Computed values

Crystal  Symmetry  System  Functional  Remark  Result
Mg5ZnSn6Sb12  P1  -  a photodiode's simulation (drift-diffusion, with HSE06's gap and carriers and r2SCAN's spectrum)  -  photodiode f_3dB 50.15 GHz; product of 3 dB bandwidth and QE 50.12 GHz; saturation photocurrent density 3899.8 A/cm²; quantum efficiency under 850 nm illumination 100 %
SrBi2Se4  R-3m  -  a photodiode's simulation (drift-diffusion, with HSE06's gap and carriers and r2SCAN+rVV10's spectrum)  -  photodiode f_3dB 4.39 GHz; product of 3 dB bandwidth and QE 3.97 GHz; saturation photocurrent density 1024.0 A/cm²; quantum efficiency under 850 nm illumination 91 %
CuBSe2  Pna21  wavelength: 355, thickness: 2000, diameter: 80, bias: 5, gap: HSE06, bands: semilocal  a photodiode's simulation (drift-diffusion, with HSE06's gap and AMSET on r2SCAN's bands)  -  photodiode f_3dB 9.48 GHz; quantum efficiency under 355 nm illumination 100 %; product of 3 dB bandwidth and QE 9.48 GHz; saturation photocurrent density 695.4 A/cm²
chalcopyrite MgGeAs2  -  wavelength: 670, thickness: 2500, diameter: 30, bias: 5, gap: HSE06, bands: semilocal, shift: 0.11  a photodiode's simulation (drift-diffusion from r2SCAN+rVV10 and HSE06, with an input set by hand)  with an input set by hand  photodiode f_3dB 22.32 GHz; quantum efficiency under 670 nm illumination 92 %; product of 3 dB bandwidth and QE 20.58 GHz; saturation photocurrent density 3985.1 A/cm²
BaGe2PN5  P212121  wavelength: 205, thickness: 2000, diameter: 50, bias: 3, gap: HSE06, bands: semilocal  a photodiode's simulation (drift-diffusion, with HSE06's gap and AMSET on r2SCAN's bands)  -  photodiode f_3dB 5.38 GHz; quantum efficiency under 205 nm illumination 100 %; product of 3 dB bandwidth and QE 5.38 GHz; saturation photocurrent density 350.9 A/cm²
As2TeO8  Cc  wavelength: 266, thickness: 1200, diameter: 40, bias: 3, gap: HSE06, bands: semilocal  a photodiode's simulation (drift-diffusion, with HSE06's gap and AMSET on r2SCAN's bands)  -  photodiode f_3dB 9.16 GHz; quantum efficiency under 266 nm illumination 100 %; product of 3 dB bandwidth and QE 9.16 GHz; saturation photocurrent density 955.7 A/cm²
InHf2O4N  Cmcm  wavelength: 248, thickness: 2000, diameter: 50, bias: 3, gap: HSE06, bands: semilocal  a photodiode's simulation (drift-diffusion, with HSE06's gap and AMSET on r2SCAN's bands)  -  photodiode f_3dB 6.39 GHz; quantum efficiency under 248 nm illumination 100 %; product of 3 dB bandwidth and QE 6.39 GHz; saturation photocurrent density 638.1 A/cm²
GaAlN2  Pmn21  wavelength: 248, thickness: 2000, diameter: 50, bias: 3, gap: HSE06, bands: semilocal  a photodiode's simulation (drift-diffusion, with HSE06's gap and AMSET on r2SCAN's bands)  -  photodiode f_3dB 23.33 GHz; quantum efficiency under 248 nm illumination 100 %; product of 3 dB bandwidth and QE 23.33 GHz; saturation photocurrent density 1617.4 A/cm²
PdPt2P6  Pbca  -  a photodiode's simulation (drift-diffusion, with HSE06's gap and AMSET on r2SCAN's bands)  -  photodiode f_3dB 58.58 GHz; product of 3 dB bandwidth and QE 58.58 GHz; saturation photocurrent density 8328.4 A/cm²; quantum efficiency under 630 nm illumination 100 %
MgIn2Te2Se2  C2  wavelength: 430, thickness: 400, diameter: 20, bias: 0.8, gap: HSE06, bands: semilocal  a photodiode's simulation (drift-diffusion, with HSE06's gap and AMSET on r2SCAN's bands)  -  photodiode f_3dB 37.64 GHz; quantum efficiency under 430 nm illumination 100 %; product of 3 dB bandwidth and QE 37.64 GHz; saturation photocurrent density 5415.5 A/cm²
BaZn4Se5  P-4m2  wavelength: 355, thickness: 2000, diameter: 80, bias: 5, gap: HSE06, bands: semilocal  a photodiode's simulation (drift-diffusion, with HSE06's gap and AMSET on r2SCAN's bands)  -  photodiode f_3dB 1.92 GHz; quantum efficiency under 355 nm illumination 100 %; product of 3 dB bandwidth and QE 1.92 GHz; saturation photocurrent density 146.2 A/cm²
SnGeS2  Pmc21  wavelength: 670, thickness: 2500, diameter: 30, bias: 5, gap: HSE06, bands: semilocal  a photodiode's simulation (drift-diffusion, with HSE06's gap and AMSET on r2SCAN's bands)  -  photodiode f_3dB 3.33 GHz; quantum efficiency under 670 nm illumination 95 %; product of 3 dB bandwidth and QE 3.17 GHz; saturation photocurrent density 875.5 A/cm²
Cu2Se  Pca21  wavelength: 980, thickness: 1500, diameter: 20, bias: 2, gap: HSE06, bands: hse06, electron mobility: 400  a photodiode's simulation (drift-diffusion from r2SCAN+rVV10 and HSE06, with an input set by hand)  with an input set by hand  photodiode f_3dB 10.56 GHz; quantum efficiency under 980 nm illumination 99 %; product of 3 dB bandwidth and QE 10.44 GHz; saturation photocurrent density 1527.0 A/cm²
Li10Au3Zn4GaAl2As10  C2  -  a photodiode's simulation (drift-diffusion, with HSE06's gap and AMSET on r2SCAN's bands)  -  photodiode f_3dB 22.05 GHz; product of 3 dB bandwidth and QE 22.05 GHz; saturation photocurrent density 2640.8 A/cm²; quantum efficiency under 780 nm illumination 100 %
Sr3Ca3SnGeS8  R3m  wavelength: 580, thickness: 500, diameter: 5, bias: 0, gap: HSE06, bands: semilocal  a photodiode's simulation (drift-diffusion, with HSE06's gap and AMSET on r2SCAN's bands)  -  photodiode f_3dB 21.12 GHz; quantum efficiency under 580 nm illumination 95 %; product of 3 dB bandwidth and QE 20.12 GHz; saturation photocurrent density 5257.0 A/cm²
zincblende YN  -  wavelength: 266, thickness: 1000, diameter: 30, bias: 2, gap: HSE06, bands: hse06  a photodiode's simulation (drift-diffusion, with HSE06's gap and carriers and r2SCAN's spectrum)  -  photodiode f_3dB 30.27 GHz; quantum efficiency under 266 nm illumination 100 %; product of 3 dB bandwidth and QE 30.27 GHz; saturation photocurrent density 3519.1 A/cm²
SrLaGa3O7  Cmm2  wavelength: 193, thickness: 1200, diameter: 40, bias: 3, gap: HSE06, bands: semilocal  a photodiode's simulation (drift-diffusion, with HSE06's gap and AMSET on r2SCAN's bands)  -  photodiode f_3dB 7.95 GHz; quantum efficiency under 193 nm illumination 100 %; product of 3 dB bandwidth and QE 7.95 GHz; saturation photocurrent density 1142.6 A/cm²
MgSn2O5  C2/c  -  a photodiode's simulation (drift-diffusion, with HSE06's gap and AMSET on r2SCAN's bands)  -  photodiode f_3dB 19.13 GHz; product of 3 dB bandwidth and QE 19.10 GHz; saturation photocurrent density 2153.1 A/cm²; quantum efficiency under 266 nm illumination 100 %
BaCa4Se5  R-3m  wavelength: 355, thickness: 2000, diameter: 80, bias: 5, gap: HSE06, bands: semilocal  a photodiode's simulation (drift-diffusion, with HSE06's gap and AMSET on r2SCAN's bands)  -  photodiode f_3dB 1.75 GHz; quantum efficiency under 355 nm illumination 100 %; product of 3 dB bandwidth and QE 1.75 GHz; saturation photocurrent density 138.5 A/cm²
tetragonal BiOI  P4/nmm  wavelength: 430, thickness: 400, diameter: 20, bias: 0.8, gap: HSE06, bands: semilocal  a photodiode's simulation (drift-diffusion, with HSE06's gap and AMSET on r2SCAN's bands)  -  photodiode f_3dB 5.06 GHz; quantum efficiency under 430 nm illumination 95 %; product of 3 dB bandwidth and QE 4.79 GHz; saturation photocurrent density 6234.6 A/cm²
NaSbTeO6  P321  wavelength: 248, thickness: 2000, diameter: 80, bias: 5, gap: HSE06, bands: semilocal  a photodiode's simulation (drift-diffusion, with HSE06's gap and AMSET on r2SCAN's bands)  -  photodiode f_3dB 6.16 GHz; quantum efficiency under 248 nm illumination 100 %; product of 3 dB bandwidth and QE 6.16 GHz; saturation photocurrent density 378.5 A/cm²
Cd2(CN2)F2  P-3m1  wavelength: 248, thickness: 2000, diameter: 50, bias: 3, gap: HSE06, bands: semilocal  a photodiode's simulation (drift-diffusion, with HSE06's gap and AMSET on r2SCAN's bands)  -  photodiode f_3dB 1.18 GHz; quantum efficiency under 248 nm illumination 99 %; product of 3 dB bandwidth and QE 1.17 GHz; saturation photocurrent density 100.2 A/cm²
Y3C2Cl  P-3m1  wavelength: 850, thickness: 600, diameter: 5, bias: 1.2, gap: HSE06, bands: hse06  a photodiode's simulation (drift-diffusion, with HSE06's gap and carriers and r2SCAN's spectrum)  -  photodiode f_3dB 13.24 GHz; quantum efficiency under 850 nm illumination 100 %; product of 3 dB bandwidth and QE 13.23 GHz; saturation photocurrent density 14109.6 A/cm²
K3Na(TeO3)2  P-3  -  a photodiode's simulation (drift-diffusion, with HSE06's gap and AMSET on r2SCAN's bands)  -  photodiode f_3dB 0.39 GHz; product of 3 dB bandwidth and QE 0.39 GHz; saturation photocurrent density 19.2 A/cm²; quantum efficiency under 248 nm illumination 100 %